With rev-vdW-DF2, we obtain for one zinc atom incorporated on the niobium sublattice of NbSi₂ at 4.1 Å below the silicon-terminated (10-12) face a Zn height above the topmost atoms of the clean surface of -4.09 Å, a displacement Δr of Zn from its nominal lattice site of 0.07 Å, a shortest Zn–Si distance of 2.63 Å, a shortest Zn–Nb distance of 3.07 Å, a net Bader charge of Zn of 0.24 e and a greatest distance moved by a host atom of 0.16 Å.
With rev-vdW-DF2, we obtain for Zn in place of one Cu atom 1.0 Å below the Al-terminated θ-CuAl2(001) surface a Zn height above the topmost atoms of the clean surface of -0.71 Å, a displacement Δr of Zn from its nominal lattice site of 0.27 Å, a shortest Zn–Al distance of 2.56 Å, a shortest Zn–Cu distance of 2.64 Å, a net Bader charge of Zn of -1.27 e and a greatest distance moved by a host atom of 0.19 Å.
Calculations on substitutional Zn on one Si site 2.5 Å below the Si-terminated (112) surface of tetragonal MoSi₂ with rev-vdW-DF2 yield a Zn height above the topmost atoms of the clean surface of -2.48 Å, a displacement Δr of Zn from its nominal lattice site of 0.03 Å, a shortest Zn–Si distance of 2.41 Å, a shortest Zn–Mo distance of 2.61 Å, a net Bader charge of Zn of 0.04 e and a greatest distance moved by a host atom of 0.18 Å.
Calculations on a substitutional zinc impurity on a host site 0.8 Å below the stepped (10-15) face of ruthenium with rev-vdW-DF2 yield a Zn height above the topmost atoms of the clean surface of -0.48 Å, a displacement Δr of Zn from its nominal lattice site of 0.34 Å, a shortest Zn–Ru distance of 2.68 Å, a net Bader charge of Zn of 0.24 e and a greatest distance moved by a host atom of 0.05 Å.
Calculations on Zn in place of one Al atom in the top plane of the Al-terminated Al3Ta(110) surface with rev-vdW-DF2 yield a Zn height above the topmost atoms of the clean surface of -0.02 Å, a displacement Δr of Zn from its nominal lattice site of 0.02 Å, a shortest Zn–Al distance of 2.60 Å, a shortest Zn–Ta distance of 2.84 Å, a net Bader charge of Zn of -0.57 e and a greatest distance moved by a host atom of 0.05 Å.